With r²SCAN+rVV10, we obtain for tetragonal (P42/nmc) ZrO2 with Se on 3.12% of the anion sites (stress-free, Zr32O62Se2 cell) (remark: the tetragonal cell is distorted, and is tetragonal only on average; the cell is held, and may deform if free) an average Born effective charge of Zr of 5.38 e, an average Born effective charge of O of -2.72 e and an average Born effective charge of Se of -1.64 e.